Simulation summary

- Si–H bond of SiH2(GeH3)–H, a SiGe cluster model, cleaved by water with H3PO4 assisting, in water, reactants plus 3 explicit H2O, etchant conc. 1 M, direct non-adduct route: ωB97M-V/C-PCM//B3LYP-D4 (remark: this method missed its lab check) relative Gibbs energy of the pre-reactive complex (25 °C, separated reactants as zero) 39.6 kJ mol⁻¹, Gibbs free energy of activation for Si–O bond formation, Si–H bond cleavage and 4 H transfers at 25 °C relative to the separated reactants 146.8 kJ mol⁻¹, G_rel of the product complex (25 °C, reference: infinitely separated reactants) -24.6 kJ mol⁻¹
- the aqueous cleavage of the Si-N bond of Si(OH)2F-NHSiH3 (a cluster model of silicon nitride) by HF with HCl, 3 further explicit waters, etchant at 1 mol/L, its parts already together, associative path: ωB97M-V/C-PCM//B3LYP-D4 (remark: this method missed its lab check) relative Gibbs energy of the pre-reactive complex (25 °C, separated reactants as zero) 18.7 kJ mol⁻¹, ΔG‡(TS1) vs. separated reactants (Si–F formation, 25 °C) 29.8 kJ mol⁻¹, ΔG of the adduct intermediate with respect to the separate reactants at 25 °C -23.3 kJ mol⁻¹, Gibbs free energy of TS2 (Si–N bond cleavage) relative to the separated reactants at 25 °C -12.7 kJ mol⁻¹, G_rel of the product complex (25 °C, reference: infinitely separated reactants) -72.9 kJ mol⁻¹
- attack of HF2⁻, accompanied by NH4⁺, that cleaves the Si–N bond of Si(CH2SiH3)(OH)2-NHSiH3 (a molecular model of SiCN) in water, explicit solvation by 3 extra waters, 1 molar etchant in preassociated form, associative channel: PBE0-D3(BJ)/SMD//B3LYP-D4 (remark: this method missed its lab check) relative Gibbs energy of the pre-reactive complex (25 °C, separated reactants as zero) 7.3 kJ mol⁻¹, ΔG‡(TS1) vs. separated reactants (Si–F formation, 25 °C) 62.3 kJ mol⁻¹, ΔG of the adduct intermediate with respect to the separate reactants at 25 °C 10.5 kJ mol⁻¹, Gibbs free energy of TS2 (Si–N bond cleavage) relative to the separated reactants at 25 °C 15.4 kJ mol⁻¹, G_rel of the product complex (25 °C, reference: infinitely separated reactants) -29.2 kJ mol⁻¹
- Ge–O bond cleavage in Ge(OH)3-OSiH3 (a cluster model of SiGe oxide) by HF in aqueous solution, associative pathway, 2 additional explicit waters, etchant concentration 1 mol/L: ωB97M-V/C-PCM//B3LYP-D4 (remark: this method missed its lab check) relative Gibbs energy of the pre-reactive complex (25 °C, separated reactants as zero) 30.0 kJ mol⁻¹, Gibbs free energy difference ΔG at 25 °C of transition state 1 (Ge-F formation accompanied by H transfer) with respect to the sum of the isolated reactants 37.3 kJ mol⁻¹, G(first intermediate, adduct) − G(separated reactants) at 25 °C 34.9 kJ mol⁻¹, Gibbs free energy of the second intermediate (adduct) relative to the separated reactants at 25 °C 19.2 kJ mol⁻¹, Gibbs free energy of TS3 (Ge-O bond cleavage) relative to the separated reactants at 25 °C 23.6 kJ mol⁻¹, G_rel of the product complex (25 °C, reference: infinitely separated reactants) 28.2 kJ mol⁻¹
- the aqueous cleavage of the Si-Ge bond of SiH-Ge at a corner of a ten-atom cage cut from silicon and capped with H, as on a (111) face, with Si elsewhere (a cluster model of SiGe) by HF2⁻, 3 further explicit waters, etchant at 1 mol/L, associative path: LC-ωPBE-D3(BJ)/SMD//B3LYP-D4 (remark: this method missed its lab check) relative Gibbs energy of the pre-reactive complex (25 °C, separated reactants as zero) 25.7 kJ mol⁻¹, ΔG‡(TS1) vs. separated reactants (Si–F formation, 25 °C) 72.0 kJ mol⁻¹, G(first intermediate, adduct) − G(separated reactants) at 25 °C 67.7 kJ mol⁻¹, free energy of intermediate 2, with the bond cleaved and a new group on the centre, relative to the isolated reactants at 25 °C 103.1 kJ mol⁻¹, Gibbs free energy change at 25 °C from the isolated reactants to the third transition state (transfer of hydrogen) 95.5 kJ mol⁻¹, G_rel of the product complex (25 °C, reference: infinitely separated reactants) -6.5 kJ mol⁻¹
- aqueous reaction Si(NH2)F2-N(SiH3)2 + H3PO4 + H3O⁺ (Si–N cleavage, silicon nitride cluster model), explicit solvation by 3 extra waters, 1 molar etchant in preassociated form, associative channel: r2SCAN-D4/SMD//B3LYP-D4 (remark: this method missed its lab check) relative Gibbs energy of the pre-reactive complex (25 °C, separated reactants as zero) 13.3 kJ mol⁻¹, G(first intermediate, adduct) − G(separated reactants) at 25 °C -20.0 kJ mol⁻¹, ΔG(separated reactants → transition state 2) for forming the Si–O bond at 25 °C -12.5 kJ mol⁻¹, Gibbs free energy of the second intermediate (adduct) relative to the separated reactants at 25 °C -27.7 kJ mol⁻¹, Gibbs free energy change at 25 °C from the isolated reactants to the third transition state (transfer of hydrogen) -4.1 kJ mol⁻¹, G(INT3, adduct) − G(separated reactants) at 25 °C -50.7 kJ mol⁻¹
- Si–F bond scission via acid hydrolysis with H3O⁺(aq) in the post-halogen-etch silicon model cluster Si(SiH3)3–F, reactants plus 2 explicit H2O, etchant conc. 1 M, direct non-adduct route: ωB97M-V/C-PCM//B3LYP-D4 (remark: this method missed its lab check; probably too high, as the hydronium must stay beside the bond) relative Gibbs energy of the pre-reactive complex (25 °C, separated reactants as zero) 38.3 kJ mol⁻¹, Gibbs energy of activation Δ‡G at 25 °C referenced to the separated reactants (Si–O bond making, Si–F bond breaking, hydrogen transfer) 82.1 kJ mol⁻¹, G_rel of the product complex (25 °C, reference: infinitely separated reactants) 79.3 kJ mol⁻¹
- the aqueous cleavage of the Si-N bond of Si(NH2)3-NH2 (a cluster model of silicon nitride) by acid hydrolysis with H3O⁺, 1 further explicit water, etchant at 1 mol/L, associative path: ωB97M-V/C-PCM//B3LYP-D4 (remark: this method missed its lab check; with so few waters the separated reactants lie too high, so the etchant seems too reactive) relative Gibbs energy of the pre-reactive complex (25 °C, separated reactants as zero) -62.7 kJ mol⁻¹, ΔG‡(TS1) vs. separated reactants (Si–O formation, 25 °C) -39.7 kJ mol⁻¹, G(first intermediate, adduct) − G(separated reactants) at 25 °C -45.6 kJ mol⁻¹, free energy of the second transition state (2 hydrogen transfers) with respect to the isolated reactants at 25 °C -32.0 kJ mol⁻¹, Gibbs free energy of the second intermediate (adduct) relative to the separated reactants at 25 °C -121.3 kJ mol⁻¹, Gibbs free energy of TS3 (Si-N bond cleavage) relative to the separated reactants at 25 °C -91.6 kJ mol⁻¹
- aqueous etch step in which OH⁻ breaks the Si-O bond of the SiH(CH3)2-OSiH3 cluster (a model for a silylated oxide or low-k layer), associative pathway, 3 additional explicit waters, etchant concentration 1 mol/L: ωB97M-V/SMD//B3LYP-D4 (remark: this method missed its lab check) relative Gibbs energy of the pre-reactive complex (25 °C, separated reactants as zero) 38.0 kJ mol⁻¹, ΔG‡(TS1) vs. separated reactants (Si–O formation, 25 °C) 55.8 kJ mol⁻¹, ΔG of the adduct intermediate with respect to the separate reactants at 25 °C 40.5 kJ mol⁻¹, Gibbs free energy of TS2 (Si–O bond cleavage) relative to the separated reactants at 25 °C 49.0 kJ mol⁻¹, G_rel of the product complex (25 °C, reference: infinitely separated reactants) 2.9 kJ mol⁻¹
- oxidation of the Si–C bond in Si(OSiH3)2(OH)-CH3 (a cluster model of a low-k organosilicate dielectric) by aqueous H2SO5, 3 additional explicit water molecules, 1 M preassociated etchant, stepwise oxidation: ωB97M-V/C-PCM//B3LYP-D4 (remark: this method missed its lab check) relative Gibbs energy of the pre-reactive complex (25 °C, separated reactants as zero) 19.4 kJ mol⁻¹, Gibbs free energy difference ΔG at 25 °C of transition state 1 (Si-O formation accompanied by H transfer) with respect to the sum of the isolated reactants 79.6 kJ mol⁻¹, ΔG of the adduct intermediate with respect to the separate reactants at 25 °C 78.4 kJ mol⁻¹, G_rel of the product complex (25 °C, reference: infinitely separated reactants) -322.2 kJ mol⁻¹
- aqueous Zr-O scission with HF2⁻ as the etching species (Zr(OH)3-OZr(OH)3 cluster for ZrO2), 4 additional explicit H₂O, etchant at 1 mol L⁻¹, path starting with binding of the new group at the metal center: r2SCAN-D4/SMD//B3LYP-D4 (remark: this method missed its lab check; includes the metal's uptake of water; the metal may hold too few waters; forms with a further bridge, which can be much lower, were left out) relative Gibbs energy of the pre-reactive complex (25 °C, separated reactants as zero) -87.0 kJ mol⁻¹, ΔG‡(TS1) vs. separated reactants (Zr–F formation, 25 °C) -62.7 kJ mol⁻¹, G(first intermediate) − G(separated reactants) at 25 °C (intermediate with the bond intact and a new non-water group on the metal) -121.4 kJ mol⁻¹, relative Gibbs free energy of transition state 2 vs. separated reactants, Zr–F bond forming and Zr–O bond breaking, at 25 °C -95.9 kJ mol⁻¹, Gibbs free energy of the second intermediate (bond intact, new non-water ligand on the metal) relative to the separated reactants at 25 °C -147.0 kJ mol⁻¹, Gibbs energy of the third transition state relative to the separated reactants (Zr-O forms and Zr-O breaks, 25 °C) -98.4 kJ/mol
- the aqueous cleavage of the Si-N bond of Si(NH2)2(OH)-N(SiH3)2 (a cluster model of silicon nitride) by HF with HCl, 3 further explicit waters, etchant at 1 mol/L, its parts already together, associative path: ωB97M-V/SMD//B3LYP-D4 (remark: this method missed its lab check) relative Gibbs energy of the pre-reactive complex (25 °C, separated reactants as zero) -27.4 kJ mol⁻¹, Gibbs free energy difference ΔG at 25 °C of transition state 1 (Si-F formation accompanied by H transfer) with respect to the sum of the isolated reactants -9.0 kJ mol⁻¹, G(first intermediate, adduct) − G(separated reactants) at 25 °C -40.4 kJ mol⁻¹, Gibbs free energy of the second intermediate (adduct) relative to the separated reactants at 25 °C -99.6 kJ mol⁻¹, G_rel of the 3rd TS (Si-O bond-forming step, T = 25 °C, zero at separated reactants) -89.4 kJ mol⁻¹, G(INT3, adduct) − G(separated reactants) at 25 °C -106.7 kJ mol⁻¹